Calculated properties

harmonic free energies on optB88-vdW//rev-vdW-DF2 gives the NH3 adlayer on the Al-terminated Ni2Al3(10-11) surface (surface cell area 1.21 nm²) (remark: not checked against measurements; rough, and ignores reactions) a coverage in equilibrium with 10 Pa of NH3 at 200 °C of 0.0 per nm², a coverage in equilibrium with 10 Pa of NH3 at 300 °C of 0.0 per nm² and a coverage in equilibrium with 10 Pa of NH3 at 400 °C of 0.0 per nm².